Relaxed structures from a DFT study of interstitial O near the interface of amorphous HfO2 on amorphous In3GaZn2O8

They can include metastable forms and reference structures, such as a clean host or a free molecule. Learned potentials proposed many of the starting structures, and made any amorphous part.

A periodic cell (Ga10Hf40In30O161Zn20, charge -1, net moment 1 μB), relaxed in r2SCAN:
261
Lattice="11 0 0 0 11 0 0 0 26.6804" pbc="T T T"
In 1.87 9.163 0.178
O 4.359 5.696 0.324
O 4.213 0.146 0.557
O 3.637 8.269 0.721
Ga 0.801 4.075 0.761
In 9.568 1.807 0.945
O 10.481 5.436 0.94
Zn 4.914 1.845 1.104
O 0.505 7.763 1.137
O 6.831 9.805 1.33
O 6.979 5.37 1.433
Zn 6.902 7.53 1.473
O 8.864 7.479 1.654
O 0.964 10.275 1.694
In 10.037 9.323 1.83
O 0.479 2.652 1.987
O 1.917 5.062 1.971
In 4.804 9.671 2.042
In 3.716 6.532 2.068
Zn 5.822 4.152 2.317
In 8.851 5.335 2.338
O 9.355 0.236 2.424
In 1.759 0.982 2.468
O 3.401 2.23 2.49
Ga 0.754 6.462 2.472
O 6.032 2.301 2.726
O 8.998 3.223 2.702
Zn 7.495 10.792 2.84
O 5.402 7.684 2.854
O 3.185 10.464 3.223
Zn 2.914 3.891 3.32
O 2.222 7.24 3.342
O 4.539 5.047 3.464
O 10.472 5.948 3.684
Zn 4.52 1.184 3.836
Zn 7.601 2.431 3.838
O 5.794 10.689 3.808
O 10.777 9.015 3.9
In 10.846 3.374 3.979
In 1.853 9.121 3.986
O 8.261 9.334 4.136
O 7.849 5.735 4.232
O 0.585 1.254 4.306
In 9.164 7.509 4.63
In 9.907 10.864 4.606
In 5.632 6.504 4.677
O 8.172 0.934 4.897
O 1.749 3.864 4.863
O 3.502 1.386 5.46
In 6.645 9.673 5.489
O 6.979 3.155 5.64
O 9.739 3.75 5.667
Ga 8.06 4.7 5.802
O 6.993 7.661 5.782
O 3.799 6.827 5.851
O 1.969 9.112 6.048
In 1.53 1.343 6.228
In 2.536 5.19 6.274
O 6.182 5.363 6.38
O 9.881 8.007 6.527
O 4.763 9.675 6.548
O 10.742 0.036 6.569
Ga 3.476 8.357 6.803
Ga 4.233 0.424 6.851
In 7.648 1.475 6.854
Zn 5.461 3.531 6.87
Zn 0.334 9.161 7.051
O 7.544 10.42 7.219
O 5.574 1.567 7.387
O 8.688 5.395 7.439
O 3.784 4.132 7.521
O 0.964 5.56 7.52
In 10.481 4.035 7.697
O 2.712 0.429 7.875
O 0.815 2.358 7.929
Ga 9.062 7.154 7.89
O 9.04 2.329 8.092
Zn 6.485 6.035 8.149
In 10.298 0.58 8.576
O 3.01 8.068 8.59
O 6.34 4.019 8.79
O 7.502 7.626 8.786
O 0.544 9.752 8.935
Zn 1.347 6.679 9.065
In 7.03 9.761 9.117
O 10.317 7.047 9.253
Zn 5.415 1.336 9.408
Zn 2.082 2.075 9.383
In 2.656 9.994 9.479
In 4.354 4.441 9.578
O 4.912 10.424 9.612
O 5.34 6.368 9.75
O 7.268 1.139 9.761
In 8.001 3.32 9.785
O 9.999 4.264 9.803
O 9.079 10.04 9.752
O 3.983 2.446 9.904
O 2.682 5.638 10.198
Ga 10.504 8.781 10.298
O 10.433 1.25 10.517
In 3.761 7.364 10.656
O 2.279 0.553 10.758
Ga 9.761 5.934 10.782
O 1.198 7.824 10.788
In 6.984 7.091 11.03
O 6.565 9.108 11.139
O 1.634 3.038 11.172
O 7.968 5.276 11.172
In 8.568 0.57 11.294
O 9.133 7.68 11.356
In 10.602 3.073 11.645
O 3.442 9.166 11.562
Ga 5.084 10.145 11.592
O 8.485 2.703 11.795
Zn 0.747 0.394 11.869
In 3.547 1.962 11.958
O 4.041 4.094 12.09
In 2.033 4.866 12.083
O 10.816 9.697 12.087
O 5.402 0.907 12.248
O 10.845 5.261 12.168
O 5.24 6.828 12.454
In 1.359 8.34 12.804
Zn 8.082 4.264 12.92
O 8.042 10.666 13.045
In 9.126 8.791 13.14
O 10.78 1.502 13.162
Ga 4.975 5.164 13.22
O 2.261 6.485 13.437
O 2.585 0.995 13.566
O 5.165 9.851 13.641
O 6.4 4.169 13.761
O 1.203 3.894 13.925
O 10.678 7.565 13.939
O 7.664 7.652 14.013
Zn 5.806 8.03 13.952
Hf 6.345 0.411 14.214
O 9.264 4.626 14.398
Hf 0.07 5.646 14.388
Zn 3.364 10.379 14.356
Zn 9.777 0.709 14.715
Hf 1.172 2.038 14.695
O 2.254 8.777 14.695
O 4.328 5.321 14.975
O 5.217 1.948 15.064
O 8.066 0.428 15.402
Hf 3.114 6.971 15.384
O 0.473 10.929 15.376
Zn 8.307 6.731 15.538
O 10.425 2.412 15.683
Hf 5.835 3.918 15.736
O 4.887 7.979 15.668
O 1.524 5.833 15.937
O 5.815 10.749 16.136
O 2.465 2.406 16.213
O 7.506 2.824 16.342
O 10.031 5.986 16.252
O 3.097 10.754 16.296
Hf 9.277 3.897 16.403
O 6.967 5.466 16.36
Hf 1.362 9.739 16.672
Hf 4.343 1.232 16.825
O 7.662 7.965 17.026
Hf 5.819 8.94 17.187
Hf 7.81 0.945 17.322
O 4.681 3.419 17.315
O 2.5 7.842 17.296
O 10.806 8.309 17.392
O 0.133 4.114 17.596
Hf 0.65 6.441 17.695
O 9.497 10.69 17.668
Hf 2.015 3.334 17.907
O 8.633 4.656 18.194
O 5.951 1.28 18.271
O 9.242 2.082 18.252
Hf 7.084 6.024 18.334
O 5.317 7.383 18.406
Hf 9.044 8.813 18.35
O 4.513 9.903 18.516
O 7.239 10.044 18.512
O 1.302 10.677 18.469
O 3.369 1.897 18.66
O 2.206 5.178 18.738
O 0.897 2.143 19.119
Hf 10.5 0.563 19.234
O 5.997 4.806 19.333
Hf 5.253 2.988 19.415
Hf 10.048 3.683 19.42
Hf 3.622 8.157 19.363
O 10.683 5.883 19.497
O 8.351 7.181 19.474
O 1.504 7.713 19.735
O 10.015 9.472 20.034
Hf 2.522 0.669 20.083
Hf 5.947 10.71 20.051
O 6.842 2.377 20.461
Hf 1.551 5.78 20.649
O 4.533 1.032 20.704
O 9.818 1.939 20.696
O 8.71 4.489 20.722
O 3.66 6.603 20.672
O 2.748 9.7 20.727
O 5.134 9.039 20.884
O 0.661 0.179 20.988
O 0.48 4.02 21.013
O 4.324 3.663 21.122
Hf 9.322 6.332 21.139
Hf 0.749 9.07 21.215
O 7.376 10.649 21.406
O 2.308 1.929 21.704
O 0.138 6.961 21.887
Hf 7.504 3.414 21.967
Hf 0.307 2.167 22.06
O 8.092 7.629 22.061
Hf 4.449 5.461 22.197
O 6.463 5.146 22.353
O 2.305 5.586 22.518
Hf 4.163 2.133 22.64
Hf 3.989 9.063 22.587
Hf 8.362 9.542 22.649
O 2.048 8.495 22.817
O 10.371 9.401 22.848
O 4.174 0.005 23.068
O 8.897 5.398 23.065
O 6.201 2.268 23.228
O 4.982 7.294 23.216
O 8.909 2.613 23.264
O 0.429 0.805 23.628
O 4.078 4.021 23.606
O 0.444 3.319 23.787
Hf 7.275 6.59 23.766
Hf 1.385 6.802 23.832
O 7.397 8.657 24.198
O 8.693 10.889 24.28
Hf 9.701 4.217 24.542
O 3.234 1.879 24.595
Hf 7.553 1.641 24.688
O 3.961 9.07 24.766
Hf 10.733 10.259 24.761
O 10.987 5.839 24.936
O 5.802 5.683 24.96
O 2.88 6.251 25.015
O 6.086 0.139 25.095
Hf 4.004 0.053 25.179
Hf 1.117 1.947 25.201
O 0.567 8.335 25.232
O 8.019 3.479 25.462
O 8.464 6.24 25.465
O 1.926 10.751 25.472
Hf 3.859 4.249 25.584
Hf 4.616 7.302 25.579
Hf 7.393 9.841 26.012
O 10.774 0.719 26.195
O 10.585 3.201 26.206
O 2.16 3.471 26.319
Zn 6.796 4.681 26.318
Hf 10.078 7.088 26.331
O 9.404 9.192 26.315
O 6.282 8.077 26.368
O 5.293 3.184 26.48
O 7.945 0.956 26.601

A periodic cell (Ga10Hf40In30O161Zn20, charge -1, net moment 1 μB), relaxed in r2SCAN:
261
Lattice="11 0 0 0 11 0 0 0 26.6804" pbc="T T T"
O 5.249 3.283 0.023
In 1.841 9.198 0.233
O 4.372 5.749 0.308
O 4.16 0.091 0.546
O 3.612 8.265 0.713
Ga 0.822 4.085 0.752
In 9.602 1.829 0.948
O 10.507 5.449 0.955
Zn 4.844 1.763 1.11
O 0.484 7.793 1.157
O 6.825 9.841 1.29
O 7.019 5.383 1.424
Zn 6.912 7.517 1.478
O 8.869 7.473 1.617
O 0.84 10.345 1.65
In 9.93 9.346 1.861
O 0.495 2.665 1.979
Zn 5.787 4.028 2.027
O 1.952 5.055 1.956
In 4.804 9.614 2.015
In 3.729 6.509 2.077
O 9.251 0.274 2.431
In 8.86 5.332 2.362
Ga 0.766 6.452 2.441
Zn 7.263 0.308 2.465
In 1.706 0.979 2.493
O 6.258 2.161 2.518
O 3.426 2.167 2.554
O 9.03 3.232 2.748
O 5.408 7.662 2.837
O 3.115 10.407 3.176
Zn 2.977 3.882 3.326
O 2.224 7.226 3.333
O 4.64 4.967 3.355
O 10.507 5.943 3.683
O 5.753 10.704 3.688
Zn 4.355 0.994 3.883
Zn 7.601 2.501 3.908
O 10.766 9.051 3.911
In 10.868 3.418 4
In 1.831 9.077 4.032
O 8.262 9.234 4.079
O 0.529 1.27 4.317
O 7.891 5.752 4.26
In 5.675 6.46 4.641
In 9.816 10.887 4.576
In 9.23 7.486 4.651
O 1.776 3.912 4.829
O 8.031 0.857 4.924
In 6.687 9.844 5.377
O 3.423 1.331 5.5
O 6.983 3.164 5.648
O 7.014 7.8 5.635
O 9.738 3.757 5.684
Ga 8.04 4.713 5.845
O 3.81 6.836 5.8
O 1.975 9.107 6.08
In 1.469 1.266 6.257
In 2.533 5.212 6.277
O 6.219 5.434 6.382
O 4.782 9.692 6.49
O 10.685 0.006 6.557
O 9.9 7.968 6.555
Ga 3.519 8.356 6.789
Ga 4.209 0.407 6.898
In 7.606 1.496 6.893
Zn 5.439 3.569 6.873
Zn 0.324 9.152 7.061
O 7.535 10.426 7.218
O 5.538 1.566 7.394
O 3.754 4.158 7.537
O 8.7 5.374 7.484
O 0.953 5.563 7.521
In 10.485 4.023 7.707
O 2.684 0.394 7.912
O 0.792 2.325 7.942
Ga 9.075 7.128 7.922
O 9.031 2.331 8.102
Zn 6.459 6.024 8.167
In 10.255 0.563 8.578
O 3.038 8.055 8.577
O 6.325 4.013 8.8
O 7.497 7.617 8.774
O 0.521 9.749 8.936
Zn 1.357 6.673 9.065
In 7.012 9.742 9.093
O 10.329 7.038 9.282
Zn 5.405 1.332 9.409
Zn 2.074 2.039 9.386
In 2.631 9.954 9.506
In 4.334 4.431 9.578
O 4.908 10.413 9.608
O 7.259 1.152 9.755
In 7.992 3.327 9.793
O 10.002 4.253 9.82
O 5.338 6.357 9.773
O 9.058 10.028 9.755
O 3.968 2.434 9.91
O 2.672 5.636 10.215
Ga 10.493 8.78 10.304
O 10.416 1.231 10.521
In 3.762 7.355 10.672
O 2.274 0.529 10.775
Ga 9.761 5.922 10.799
O 1.232 7.863 10.773
In 6.984 7.087 11.037
O 6.569 9.104 11.134
O 1.629 3.021 11.179
O 7.967 5.271 11.18
In 8.541 0.562 11.289
O 9.131 7.673 11.366
In 10.597 3.058 11.64
O 3.458 9.158 11.579
Ga 5.092 10.14 11.587
O 8.48 2.695 11.802
Zn 0.731 0.386 11.868
In 3.543 1.948 11.96
O 4.039 4.082 12.097
In 2.032 4.848 12.094
O 10.809 9.686 12.092
O 5.406 0.9 12.249
O 10.85 5.257 12.18
O 5.243 6.821 12.465
In 1.361 8.335 12.806
Zn 8.084 4.254 12.927
O 8.04 10.661 13.048
In 9.125 8.787 13.147
O 10.787 1.499 13.168
Ga 4.976 5.154 13.223
O 2.263 6.48 13.438
O 2.597 0.994 13.581
O 5.173 9.846 13.647
O 6.401 4.162 13.766
O 1.209 3.891 13.938
O 10.682 7.561 13.944
O 7.666 7.648 14.02
Zn 5.809 8.024 13.956
Hf 6.349 0.407 14.214
O 9.264 4.625 14.404
Hf 0.073 5.642 14.393
Zn 3.372 10.371 14.356
Zn 9.78 0.707 14.714
Hf 1.177 2.033 14.698
O 2.256 8.772 14.699
O 4.33 5.314 14.978
O 5.22 1.944 15.07
O 8.071 0.421 15.404
Hf 3.119 6.964 15.383
O 0.475 10.925 15.379
Zn 8.312 6.721 15.54
O 10.428 2.407 15.687
Hf 5.836 3.912 15.739
O 4.889 7.974 15.671
O 1.529 5.83 15.942
O 5.822 10.745 16.14
O 2.47 2.399 16.219
O 7.51 2.819 16.344
O 10.036 5.981 16.259
O 3.103 10.747 16.297
Hf 9.281 3.891 16.406
O 6.97 5.46 16.363
Hf 1.367 9.734 16.669
Hf 4.346 1.225 16.826
O 7.666 7.958 17.027
Hf 5.824 8.935 17.186
Hf 7.815 0.939 17.322
O 4.683 3.415 17.32
O 2.508 7.836 17.301
O 10.812 8.304 17.393
O 0.14 4.109 17.6
Hf 0.656 6.438 17.699
O 9.503 10.684 17.668
Hf 2.022 3.33 17.91
O 8.636 4.649 18.198
O 5.957 1.277 18.274
O 9.249 2.076 18.251
Hf 7.086 6.018 18.334
Hf 9.049 8.807 18.348
O 5.321 7.376 18.406
O 4.517 9.897 18.515
O 7.245 10.039 18.51
O 1.309 10.671 18.469
O 3.376 1.892 18.664
O 2.213 5.175 18.743
O 0.904 2.137 19.122
Hf 10.508 0.557 19.23
O 6 4.801 19.335
Hf 5.256 2.983 19.417
Hf 10.053 3.676 19.419
Hf 3.624 8.147 19.353
O 10.688 5.879 19.499
O 8.356 7.174 19.472
O 1.505 7.707 19.735
O 10.018 9.466 20.036
Hf 5.954 10.706 20.045
Hf 2.531 0.662 20.083
O 6.848 2.377 20.464
O 4.543 1.03 20.704
O 9.824 1.93 20.693
O 8.72 4.483 20.726
Hf 1.556 5.776 20.652
O 3.662 6.604 20.68
O 2.757 9.69 20.724
O 5.149 9.034 20.877
O 0.67 0.172 20.985
O 0.487 4.015 21.011
O 4.329 3.658 21.131
Hf 9.33 6.329 21.133
Hf 0.755 9.065 21.213
O 7.39 10.653 21.396
O 2.32 1.922 21.705
O 0.142 6.956 21.891
Hf 7.509 3.412 21.967
Hf 0.315 2.16 22.051
O 8.1 7.633 22.052
Hf 4.446 5.451 22.205
O 6.464 5.144 22.344
O 2.307 5.576 22.523
Hf 4.174 2.126 22.643
Hf 3.995 9.052 22.568
Hf 8.37 9.547 22.64
O 2.051 8.488 22.813
O 10.378 9.402 22.85
O 8.896 5.403 23.062
O 4.184 10.994 23.057
O 6.215 2.263 23.237
O 4.996 7.288 23.203
O 8.924 2.611 23.257
O 0.447 0.804 23.615
O 4.099 4.01 23.626
Hf 7.267 6.598 23.736
O 0.451 3.321 23.777
Hf 1.388 6.803 23.837
O 7.375 8.664 24.177
O 8.689 10.887 24.274
Hf 9.713 4.218 24.528
O 3.249 1.862 24.597
Hf 7.574 1.637 24.688
O 3.959 9.061 24.742
Hf 10.753 10.258 24.758
O 5.8 5.682 24.949
O 10.982 5.846 24.935
O 2.891 6.237 25.008
O 6.078 0.166 25.118
Hf 3.992 0.03 25.164
Hf 1.124 1.957 25.187
O 0.573 8.333 25.241
O 8.016 3.485 25.445
O 8.455 6.249 25.463
O 1.909 10.739 25.466
Hf 3.882 4.284 25.606
Hf 4.616 7.316 25.575
Hf 7.392 9.834 25.99
O 10.757 0.754 26.152
O 10.594 3.229 26.202
O 2.175 3.482 26.3
Zn 6.936 4.826 26.275
Hf 10.085 7.107 26.342
O 9.402 9.201 26.301
O 6.285 8.076 26.37
O 7.958 0.971 26.616

A periodic cell (Ga10Hf40In30O161Zn20, net moment 2 μB), relaxed in r2SCAN:
261
Lattice="11 0 0 0 11 0 0 0 26.6804" pbc="T T T"
In 1.863 9.171 0.175
O 4.367 5.692 0.309
O 4.231 0.137 0.557
O 3.631 8.259 0.703
Ga 0.796 4.07 0.77
In 9.567 1.803 0.94
O 10.487 5.435 0.943
Zn 4.91 1.849 1.098
O 0.51 7.762 1.142
O 6.831 9.796 1.326
O 6.984 5.354 1.445
Zn 6.916 7.465 1.534
O 8.864 7.468 1.671
O 0.942 10.292 1.674
In 10.04 9.304 1.834
O 0.474 2.644 1.991
O 1.919 5.053 1.976
In 4.761 9.646 2.03
In 3.711 6.512 2.055
Zn 5.833 4.136 2.343
In 8.867 5.317 2.343
O 9.302 0.204 2.398
In 1.754 0.977 2.476
O 3.399 2.221 2.483
Ga 0.758 6.458 2.478
O 6.03 2.279 2.731
O 8.998 3.205 2.692
O 5.395 7.676 2.847
Zn 7.49 10.795 2.897
O 3.168 10.45 3.221
Zn 2.914 3.879 3.328
O 2.232 7.241 3.331
O 4.538 5.037 3.459
O 10.478 5.937 3.69
Zn 4.52 1.178 3.826
Zn 7.606 2.455 3.844
O 5.78 10.646 3.754
O 10.775 9.01 3.897
In 10.852 3.363 3.986
In 1.85 9.105 4.012
O 8.253 9.315 4.132
O 7.845 5.707 4.225
O 0.57 1.234 4.304
In 9.151 7.488 4.637
In 9.9 10.842 4.622
In 5.612 6.486 4.688
O 8.125 0.89 4.847
O 1.753 3.844 4.869
O 3.505 1.362 5.446
In 6.638 9.632 5.495
O 6.984 3.136 5.643
O 9.729 3.723 5.661
Ga 8.058 4.689 5.806
O 3.787 6.816 5.849
O 6.988 7.627 5.777
O 1.959 9.098 6.063
In 1.53 1.326 6.23
In 2.533 5.172 6.288
O 6.174 5.34 6.385
O 9.871 8.005 6.524
O 4.752 9.665 6.513
O 10.73 0.028 6.57
In 7.648 1.452 6.844
Ga 3.471 8.344 6.811
Ga 4.233 0.413 6.853
Zn 5.469 3.516 6.885
Zn 0.324 9.15 7.067
O 7.538 10.403 7.207
O 5.575 1.556 7.381
O 8.692 5.388 7.43
O 3.79 4.119 7.526
O 0.958 5.55 7.521
In 10.478 4.023 7.699
O 2.709 0.413 7.865
O 0.816 2.349 7.925
Ga 9.061 7.147 7.893
O 9.036 2.316 8.078
Zn 6.48 6.028 8.154
In 10.298 0.575 8.583
O 3.013 8.062 8.593
O 6.34 4.011 8.788
O 7.498 7.62 8.779
O 0.543 9.75 8.936
Zn 1.345 6.67 9.071
In 7.033 9.755 9.12
O 10.318 7.041 9.25
Zn 5.416 1.328 9.414
Zn 2.075 2.075 9.389
In 2.654 9.987 9.485
In 4.357 4.434 9.595
O 4.914 10.415 9.6
O 9.08 10.036 9.747
O 7.271 1.128 9.751
In 8 3.311 9.784
O 9.994 4.256 9.799
O 5.34 6.36 9.753
O 3.981 2.437 9.899
O 2.681 5.635 10.197
Ga 10.503 8.777 10.301
O 10.43 1.249 10.519
In 3.762 7.358 10.664
O 2.275 0.552 10.755
Ga 9.758 5.929 10.781
O 1.199 7.825 10.787
In 6.983 7.087 11.036
O 6.565 9.104 11.139
O 1.634 3.037 11.173
O 7.967 5.272 11.167
In 8.566 0.566 11.295
O 9.133 7.678 11.353
In 10.601 3.072 11.647
O 3.443 9.166 11.558
Ga 5.085 10.142 11.591
O 8.482 2.698 11.793
Zn 0.746 0.393 11.872
In 3.546 1.959 11.956
O 4.045 4.094 12.079
In 2.033 4.865 12.084
O 10.813 9.697 12.087
O 5.403 0.905 12.239
O 10.844 5.257 12.165
O 5.237 6.83 12.453
In 1.357 8.341 12.805
Zn 8.082 4.262 12.917
O 8.039 10.662 13.044
In 9.123 8.789 13.139
O 10.782 1.505 13.163
Ga 4.975 5.164 13.216
O 2.266 6.489 13.434
O 2.586 0.995 13.566
O 5.164 9.852 13.64
O 6.401 4.174 13.76
O 1.206 3.899 13.925
O 10.678 7.564 13.937
O 7.661 7.647 14.007
Zn 5.806 8.031 13.952
Hf 6.346 0.413 14.209
O 9.262 4.629 14.398
Hf 0.068 5.647 14.386
Zn 3.365 10.378 14.355
Zn 9.777 0.717 14.714
Hf 1.174 2.042 14.694
O 2.25 8.778 14.701
O 4.328 5.322 14.971
O 5.218 1.952 15.063
O 8.067 0.435 15.399
Hf 3.118 6.971 15.381
O 0.475 10.939 15.377
Zn 8.303 6.73 15.536
O 10.429 2.42 15.685
Hf 5.836 3.924 15.732
O 4.888 7.983 15.669
O 1.525 5.839 15.937
O 5.818 10.753 16.136
O 2.47 2.411 16.212
O 7.507 2.83 16.343
O 10.03 5.99 16.252
O 3.1 10.756 16.297
Hf 9.276 3.901 16.402
O 6.964 5.47 16.366
Hf 1.362 9.746 16.666
Hf 4.343 1.237 16.819
O 7.663 7.97 17.025
Hf 5.822 8.945 17.185
Hf 7.81 0.95 17.317
O 4.688 3.429 17.32
O 2.507 7.844 17.306
O 10.809 8.314 17.387
O 0.133 4.121 17.6
Hf 0.647 6.446 17.688
O 9.5 10.695 17.664
Hf 2.014 3.339 17.903
O 8.632 4.66 18.198
O 5.949 1.286 18.268
O 9.243 2.086 18.254
Hf 7.08 6.027 18.338
Hf 9.046 8.82 18.343
O 5.317 7.388 18.407
O 4.517 9.908 18.523
O 7.243 10.052 18.513
O 1.304 10.683 18.47
O 3.37 1.907 18.66
O 2.206 5.182 18.739
O 0.897 2.15 19.123
Hf 10.501 0.569 19.229
Hf 3.613 8.162 19.34
Hf 5.251 2.992 19.406
Hf 10.049 3.688 19.416
O 6.004 4.811 19.359
O 10.686 5.892 19.501
O 8.35 7.188 19.475
O 1.499 7.72 19.739
O 10.021 9.476 20.029
Hf 5.955 10.723 20.047
Hf 2.525 0.673 20.076
O 6.842 2.366 20.454
Hf 1.557 5.786 20.642
O 4.535 1.042 20.704
O 9.815 1.948 20.701
O 8.713 4.501 20.725
O 3.658 6.614 20.66
O 2.752 9.703 20.726
O 5.148 9.057 20.897
O 0.665 0.188 20.987
O 0.482 4.029 21.016
O 4.327 3.667 21.125
Hf 9.333 6.343 21.123
Hf 0.749 9.081 21.206
O 7.388 10.661 21.411
O 2.313 1.939 21.702
Hf 7.508 3.409 21.946
O 0.146 6.969 21.896
Hf 0.315 2.174 22.048
O 8.1 7.641 22.067
Hf 4.457 5.473 22.173
O 6.474 5.145 22.375
O 2.319 5.593 22.52
Hf 4.161 2.149 22.633
Hf 3.987 9.08 22.572
Hf 8.345 9.549 22.659
O 2.042 8.517 22.824
O 10.353 9.411 22.847
O 4.165 0.024 23.069
O 8.93 5.41 23.063
O 6.202 2.278 23.225
O 4.948 7.292 23.216
O 8.897 2.619 23.271
O 0.431 0.808 23.622
O 4.112 4.053 23.619
Hf 7.315 6.58 23.744
O 0.441 3.32 23.787
Hf 1.38 6.815 23.808
O 7.362 8.648 24.229
O 8.679 10.886 24.296
Hf 9.711 4.224 24.543
O 3.236 1.908 24.601
Hf 7.543 1.671 24.677
Hf 10.745 10.26 24.747
O 3.986 9.09 24.766
O 0.008 5.839 24.939
O 5.863 5.774 25.002
O 2.89 6.283 25.022
O 6.088 0.159 25.084
Hf 4.008 0.071 25.172
Hf 1.111 1.95 25.197
O 0.575 8.339 25.229
O 8.022 3.489 25.474
O 8.485 6.253 25.462
Hf 4.59 7.307 25.548
O 1.929 10.762 25.471
Hf 3.841 4.236 25.588
Hf 7.433 9.888 25.979
O 10.761 0.721 26.182
O 10.584 3.202 26.209
O 2.152 3.47 26.325
Zn 6.786 4.675 26.328
Hf 10.096 7.086 26.327
O 9.413 9.189 26.317
O 5.295 3.181 26.464
O 6.284 8.173 26.485
O 7.934 0.952 26.605
